r2SCAN run on trigonal Sr2Mn4GeP3 (No. 156) finished: net spin moment = 0.1 μB/atom
r2SCAN run on Nd3Pd3Bi4 (P-4m2) finished: formation enthalpy = -0.9 eV atom⁻¹
r2SCAN run on Cu2CrSnS4 (I-42m) finished: density = 4.39 g/cm3, energy relative to competing phases = 149 meV per atom, cohesive energy per atom = 3.78 eV atom⁻¹
vdW-DF3-opt2 run on rhombohedral RbNaO (No. 166) finished: energy per unit area required to peel a layer from the bulk = 7.5 meV/Å^2
r2SCAN run on rhombohedral Ti3TaP4 (No. 160) finished: net spin moment = 0.0 μB/atom
r2SCAN run on tetragonal Ba4Co2Ti2O11 (No. 139) finished: maximum magnetic moment on an individual atom = 2.75 Bohr magnetons, magnetization = 0.00 T, energy advantage of parallel spin alignment over the best alternative arrangement = -9.4 meV per magnetic atom
PBE run on Na2HgSnS4 (Pmn21) finished: calculated E_g^dir = 1.29 eV
HSE06 run on RbTiCuAs2 (I-4m2) finished: calculated E_g^dir = 1.64 eV